Simulation summary

## Rb2SBr4 (I4/mmm)
r2SCAN meta-GGA results
volume: 37.8 Å^3/atom